First-principles data

formula, space group, method, result
Cs3Bi, Fm-3m, r2SCAN+rVV10, mean atoms-in-molecules (AIM) charge on Cs 0.62 e; mean atoms-in-molecules (AIM) charge on Bi -1.86 e
RbLiBeF4, #173, r2SCAN, mean atoms-in-molecules (AIM) charge on Rb 0.92 e; mean atoms-in-molecules (AIM) charge on Li 0.91 e; mean atoms-in-molecules (AIM) charge on Be 1.78 e; mean atoms-in-molecules (AIM) charge on F -0.90 e
Ca2LaMg, #99, r2SCAN, mean atoms-in-molecules (AIM) charge on Ca 0.80 e; mean atoms-in-molecules (AIM) charge on La -0.26 e; mean atoms-in-molecules (AIM) charge on Mg -1.34 e
Sm2Tl, #59, r2SCAN, mean atoms-in-molecules (AIM) charge on Sm 1.00 e; mean atoms-in-molecules (AIM) charge on Tl -1.99 e
Ti2WC3, #12, r2SCAN, mean atoms-in-molecules (AIM) charge on Ti 1.78 e; mean atoms-in-molecules (AIM) charge on W 1.77 e; mean atoms-in-molecules (AIM) charge on C -1.77 e
IrP4, P21/c, r2SCAN, mean atoms-in-molecules (AIM) charge on Ir -0.10 e; mean atoms-in-molecules (AIM) charge on P 0.03 e
Y3ZnC, Pnma, r2SCAN, mean atoms-in-molecules (AIM) charge on Y 1.55 e; mean atoms-in-molecules (AIM) charge on Zn -2.25 e; mean atoms-in-molecules (AIM) charge on C -2.41 e
AgSe, #15, r2SCAN, mean atoms-in-molecules (AIM) charge on Ag 0.40 e; mean atoms-in-molecules (AIM) charge on Se -0.40 e
SrGdFe4C4, #123, r2SCAN, mean atoms-in-molecules (AIM) charge on Sr 1.37 e; mean atoms-in-molecules (AIM) charge on Gd 1.58 e; mean atoms-in-molecules (AIM) charge on Fe 0.56 e; mean atoms-in-molecules (AIM) charge on C -1.30 e
C10H20O3S2, P-1, r2SCAN+rVV10, mean atoms-in-molecules (AIM) charge on C 0.27 e; mean atoms-in-molecules (AIM) charge on H 0.04 e; mean atoms-in-molecules (AIM) charge on O -1.12 e; mean atoms-in-molecules (AIM) charge on S -0.05 e
C8H20Cl4N2Pb, P21/c, r2SCAN+rVV10, mean atoms-in-molecules (AIM) charge on N -1.15 e; mean atoms-in-molecules (AIM) charge on H 0.17 e; mean atoms-in-molecules (AIM) charge on Pb 1.32 e; mean atoms-in-molecules (AIM) charge on C 0.07 e; mean atoms-in-molecules (AIM) charge on Cl -0.73 e
Ba2RhZn4, #139, r2SCAN, mean atoms-in-molecules (AIM) charge on Ba 1.22 e; mean atoms-in-molecules (AIM) charge on Rh -1.13 e; mean atoms-in-molecules (AIM) charge on Zn -0.33 e
NaBaNbSe4, #11, r2SCAN+rVV10, mean atoms-in-molecules (AIM) charge on Na 0.88 e; mean atoms-in-molecules (AIM) charge on Ba 1.49 e; mean atoms-in-molecules (AIM) charge on Nb 1.69 e; mean atoms-in-molecules (AIM) charge on Se -1.01 e
Zr4Nb2C3Bi3, C2/c, r2SCAN, mean atoms-in-molecules (AIM) charge on Zr 1.61 e; mean atoms-in-molecules (AIM) charge on Nb 1.24 e; mean atoms-in-molecules (AIM) charge on C -2.09 e; mean atoms-in-molecules (AIM) charge on Bi -0.88 e
Sc9Mg3O2, #164, r2SCAN, mean atoms-in-molecules (AIM) charge on Sc 0.34 e; mean atoms-in-molecules (AIM) charge on Mg 0.61 e; mean atoms-in-molecules (AIM) charge on O -1.64 e
Ti4Mo5, C2/m, r2SCAN, mean atoms-in-molecules (AIM) charge on Ti 1.08 e; mean atoms-in-molecules (AIM) charge on Mo -0.87 e
CaMg14NiO16, Pmmm, r2SCAN+U, mean atoms-in-molecules (AIM) charge on Ca 1.47 e; mean atoms-in-molecules (AIM) charge on Mg 1.74 e; mean atoms-in-molecules (AIM) charge on Ni 1.25 e; mean atoms-in-molecules (AIM) charge on O -1.70 e
Cr2MnPt9, #123, r2SCAN, mean atoms-in-molecules (AIM) charge on Cr 1.19 e; mean atoms-in-molecules (AIM) charge on Mn 1.12 e; mean atoms-in-molecules (AIM) charge on Pt -0.39 e
Rb3Mg2SnF9, #164, r2SCAN, mean atoms-in-molecules (AIM) charge on Rb 0.90 e; mean atoms-in-molecules (AIM) charge on Mg 1.79 e; mean atoms-in-molecules (AIM) charge on Sn 1.65 e; mean atoms-in-molecules (AIM) charge on F -0.88 e
LaRh2Al10, Cmcm, r2SCAN, mean atoms-in-molecules (AIM) charge on La 1.24 e; mean atoms-in-molecules (AIM) charge on Rh -4.16 e; mean atoms-in-molecules (AIM) charge on Al 0.71 e
Mo3S4, #148, r2SCAN, mean atoms-in-molecules (AIM) charge on Mo 1.08 e; mean atoms-in-molecules (AIM) charge on S -0.81 e
Ti6RhGa, #38, r2SCAN, mean atoms-in-molecules (AIM) charge on Ti 0.70 e; mean atoms-in-molecules (AIM) charge on Rh -2.52 e; mean atoms-in-molecules (AIM) charge on Ga -1.69 e
Ba6TeSe3Cl2, #12, r2SCAN+rVV10, mean atoms-in-molecules (AIM) charge on Ba 1.33 e; mean atoms-in-molecules (AIM) charge on Te -1.52 e; mean atoms-in-molecules (AIM) charge on Se -1.53 e; mean atoms-in-molecules (AIM) charge on Cl -0.93 e
HoCrO4, I41/a, r2SCAN+U, mean atoms-in-molecules (AIM) charge on Ho 2.28 e; mean atoms-in-molecules (AIM) charge on Cr 2.15 e; mean atoms-in-molecules (AIM) charge on O -1.11 e